{"compound": "anatase TiO2 with 1 Nd for Ti and 1 Ta for Ti in 8 formula units", "system": "lowest arrangement found, stress-free", "method": "HSE06 on r2SCAN+rVV10 geometries", "remark": "the same calculation in r2SCAN+rVV10 missed its lab check; functionals give different forms of the rutile cell; these methods wrongly put other TiO2 phases below rutile", "relative energy (rutile = 0) [meV per formula unit]": -137.2}
{"compound": "8-formula-unit cell of α-PbO2-phase TiO2 containing 2 Y and 1 W in place of Ti atoms", "system": "lowest arrangement found, stress-free", "method": "HSE06 on r2SCAN+rVV10 geometries", "remark": "the same calculation in r2SCAN+rVV10 missed its lab check; the α-PbO2-type cell is partly reconstructed; these methods wrongly put other TiO2 phases below rutile; the α-PbO2-type cell's phonons weren't tested", "relative energy (rutile = 0) [meV per formula unit]": -173.1}